| compound | space group | case | theory | energy relative to the R-3m (form 1) phase [meV/atom] |
|---|---|---|---|---|
| 6R-CaSi2 | R-3m | started as R-3m (form 2) | PET-MAD-S 1.6 (machine-learned potential) | 3.18 |
| hexagonal graphite (C) | - | - | GFN1-xTB (tight binding) | 2.57 |